Simulation summary

When V2O5 (Pmmn) is measured, the band gap is 2.17 eV (n-type, bulk oxide). According to HSE06, vanadia [C2/m, #12] has a theoretical band gap of 3.54 eV.

At the vdW-DF3-opt2 level, CuSbTe [C2/m, #12] shows a volume per atom of 27.6 Å3/atom.

At the HSE06 level, W2ZnSrNa8N8 [P1, #1] shows a theoretical band gap of 2.63 eV.

At the r2SCAN level, Fe3Cu2S10 [P1, #1] (remark: the magnetic order is undecided) shows a maximum local moment m_max of 0.35 μB, a magnetization of 0.05 T, an absolute spin polarisation at the Fermi level of 33 % and an energy change from FM to the most stable non-FM ordering of 0.0 meV per magnetic atom.

According to HSE06, MoNbLiO6 [P-42_1m, #113] has a theoretical band gap of 3.49 eV.

Experiment gives ZnSe (P63mc) a band gap of 2.83 eV (wurtzite). According to HSE06, wurtzite zinc(II) selenide has a theoretical smallest direct gap of 2.52 eV.

At the r2SCAN level, Pt9Pd4Hf2 [I4/m, #87] shows a formation energy of -0.56 eV/atom.

At the r2SCAN level, Ti2SO10H6 [C2/c, #15] shows a formation energy of -1.76 eV/atom.

At the r2SCAN level, a (011)-oriented surface of HfH2S [Pmmn, #59] shows an IP of 6.18 eV.

According to HSE06, Sn5Ge [P4_2/n, #86] has a theoretical smallest direct gap of 0.16 eV and a theoretical SOC-corrected band gap of 0.00 eV.

At the r2SCANh level, Sn8PbZn15Si8As32 [P-4, #81] shows a crystal density of 5.21 g/cm³.

According to HSE06, arsenic(V) sulfide [Fdd2, #43] has a theoretical smallest direct gap of 3.10 eV.

According to HSE06, LaGeO2N [C2/c, #15] has a theoretical smallest direct gap of 4.65 eV and a theoretical SOC-corrected band gap of 4.61 eV.

When MgAl2O4 (spinel, Fd-3m) is measured, the mean surface energy is 1.8 J/m² (surface enthalpy, average over faces, derived indirectly, oxide melt solution calorimetry). At the r2SCAN level, the (311) surface of MgAl2O4 spinel [Fd-3m] (remark: may be polar) shows an E_surf of 2.06 J/m2.

According to r2SCAN, ordered Hf0.5Ti0.5Ir [P4/mmm, #123] has a crystal density of 15.74 g/cm³, an energy relative to competing phases of 94 meV/atom, a cohesive energy of 7.25 eV/atom and a density of states at the Fermi energy of 0.88 per eV per atom.

At the r2SCAN level, In14ScYO24 [R3, #146] (NM calculation) shows a crystal density of 6.90 g/cm³ and a cohesive energy of 4.82 eV/atom.

According to r2SCAN, a (11-20)-oriented surface of BiTl3Se3 [R3m, #160] has an E_surf of 0.22 J/m2.

At the r2SCAN level, Zr3NiO [Cmcm] shows a volume per atom of 16.0 Å3/atom.

At the the study of a defect in HSE06 (on r2SCAN's structures) level, F on O's site in In2VO4(PO4) [Amm2] shows a dopant donor level below the CBM (HSE06) of 1.75 eV, a HSE06 defect acceptor level above the VBM of 4.61 eV and a deepest defect level from the nearest band edge (HSE06) of 1.75 eV.

According to r2SCAN, a (3-11)-oriented surface of TlDy15O25 [P1, #1] has an E_surf of 1.03 J/m2.

According to r2SCAN, ScBeZnMgNaSe5 [Pm, #6] has a rigidity modulus of 33 GPa and a Young modulus of 82 GPa.

At the r2SCAN level, TiMg4Ge3O12 [R-3, #148] shows a formation energy of -2.55 eV/atom.

According to r2SCAN+U, a (1-11)-oriented surface of Tl2Ba5Mn5S12O48 [P1, #1] (remark: perhaps lowered by a distortion) has an E_surf of 0.46 J/m2.

At the r2SCAN level, CoCaP [Pnma, #62] shows a bulk modulus B_0 of 58 GPa.

According to r2SCAN, La4CuSb4 [P-43m] has a volume per atom of 31.9 Å3/atom.

At the r2SCAN level, a (0001)-oriented surface of Ir6Pd3Cs2Te12 [P-31m, #162] (slab: large) shows an energy of adsorption of OH (r²SCAN meta-GGA) of 0.69 eV, an energy of adsorption of OOH (r²SCAN meta-GGA) of 3.66 eV and a r2SCAN adsorption energy difference (OH minus OOH) of -2.97 eV.

At the HSE06 level, MnV2Te3 [P63/mcm] shows a theoretical band gap of 1.54 eV.

According to r2SCAN+U+rVV10, Na2Fe3O6 [C2/m] has a bulk modulus B_0 of 99 GPa.

According to r2SCAN, Zn6ZrHf5 [Cmmm, #65] has a crystal density of 10.73 g/cm³, an energy relative to competing phases of 17 meV/atom, a cohesive energy of 4.11 eV/atom and a density of states at the Fermi energy of 0.21 per eV per atom.

According to r2SCAN, SrCa2Al2N4 [Cc] has a theoretical band gap of 2.81 eV.

At the HSE06 level, aluminium arsenate [P2_1/c, #14] shows a theoretical smallest direct gap of 3.96 eV and a theoretical SOC-corrected band gap of 3.96 eV.

At the r2SCAN level, a (01-13)-oriented surface of Cu2Y4Te3 [P-3m1, #164] shows an E_surf of 0.69 J/m2.